Calculated properties

DFT-PBEsol gives B at the Σ11 (332)[1-10] symmetric tilt grain boundary in bcc Mo (one solute atom per 0.93 nm²) (remark: only its sign in r2SCAN was checked against measurements) a Δ(2γ_int) per solute atom in the Rice-Wang model, solute at its most stable site on either fracture surface (negative = embrittling) of 0.28 eV.

DFT (r2SCAN) predicts that H at an interstitial site neighboring H at an interstitial site in Si (charge 0, nearly D2d symmetry, atom: the other of the defect's two H, with 1 H as neighbours) has a highest single-atom vibrational wavenumber with all other atoms frozen of 2717 1/cm, a middle principal Einstein frequency of the atom with the rest of the lattice held fixed of 587 1/cm and an Einstein wavenumber along the softest principal axis (all other atoms fixed) of 477 1/cm.

PBEsol on HSE06 geometries predicts that La on Al's site in α-Al2O3 [R-3c] (charge +2, spin 1, about C1 symmetry, nucleus: Al with 6 O at 1.84 to 1.98 Å, 1.88 Å from the atom with the most spin) has a N↑ − N↓ in the atom's Voronoi cell of -0.003 electrons.

B2GP-PLYP-D3(BJ)//ωB97X-D3(BJ) gives the dissociation of SiHF3 into SiHF2 and F in the gas phase (remark: not checked against measurements) a BDE(0 K) of 6.94 eV.